{"compound": "SnPbSi4C5Ge", "space_group": "Cm", "method": "PBE+D3(BJ)", "remark": "doubtful: it includes the strain energy of another functional's geometry", "energy relative to the composition-weighted average of Sn₂Si₄C₅Ge and Pb₂Si₄C₅Ge in their Cm forms [meV per atom]": 6.662}